Simulation summary

LDA gives Mo2 V3 in R-3m a density of electronic states g(E) within roughly 0.2 eV on either side of the Fermi level of 0.854 states/eV per atom.
HSE06 gives MoB3 in R-3m a density of electronic states g(E) within roughly 0.2 eV on either side of the Fermi level of 0.213 states/eV per atom.
WC gives Au2 In1 Sn4 in R-3m (remark: doubtful) a density of electronic states g(E) within roughly 0.2 eV on either side of the Fermi level of 0.433 states/eV per atom.
HSE06 predicts that Cu8 W1 in I4/mmm has a density of electronic states g(E) within roughly 0.2 eV on either side of the Fermi level of 0.353 states/eV per atom.
GGA-PBEsol predicts that Ag2 In1 Ni2 Pd1 in P3m1 has a density of electronic states g(E) within roughly 0.2 eV on either side of the Fermi level of 0.603 states/eV per atom.
OFR2 predicts that Fe3 Mn1 Ni3 Pd1 in Imm2 has a density of electronic states g(E) within roughly 0.2 eV on either side of the Fermi level of 0.776 states/eV per atom, a DOS spin polarization near EF of -33.61 % and a maximum atom-resolved spin moment of 3.210 Bohr magnetons.
mBEEF gives Ga5 N2 P2 Sb1 in R3m (remark: doubtful) a density of electronic states g(E) within roughly 0.2 eV on either side of the Fermi level of 0.161 states/eV per atom.
LDA gives Au3 Ga1 in Immm a density of electronic states g(E) within roughly 0.2 eV on either side of the Fermi level of 0.235 states/eV per atom and an average electron speed at the Fermi level of 8.360 10⁵ m/s.
SCAN gives Ba1 N2 Y2 in I4/mmm (with the lattice vectors of BaY2O2) a density of electronic states g(E) within roughly 0.2 eV on either side of the Fermi level of 1.057 states/eV per atom.
MS-B86bl gives Co3 Ga1 Ge2 in P6/mmm a density of electronic states g(E) within roughly 0.2 eV on either side of the Fermi level of 0.644 states/eV per atom, a DOS spin polarization near EF of -62.19 % and a maximum atom-resolved spin moment of 0.328 Bohr magnetons.
rev-vdW-DF2 gives Pt2 S2 Se4 Ti1 in P3m1 a density of electronic states g(E) within roughly 0.2 eV on either side of the Fermi level of 0.303 states/eV per atom.
LDA gives Ni1 Ru9 in P-6m2 a density of electronic states g(E) within roughly 0.2 eV on either side of the Fermi level of 0.911 states/eV per atom.
LDA gives VCr2B4 in Immm a density of electronic states g(E) within roughly 0.2 eV on either side of the Fermi level of 0.606 states/eV per atom.
optB88-vdW predicts that RePd5 in Cmmm has a density of electronic states g(E) within roughly 0.2 eV on either side of the Fermi level of 0.941 states/eV per atom.
r²SCAN gives Ag1 Ni3 Sb1 Sn2 in Cm (under an applied pressure of 16 GPa) a density of electronic states g(E) within roughly 0.2 eV on either side of the Fermi level of 0.366 states/eV per atom.
r²SCAN+rVV10 predicts that Pt1 S2 Se2 Ta1 in P2/m has a density of electronic states g(E) within roughly 0.2 eV on either side of the Fermi level of 0.508 states/eV per atom.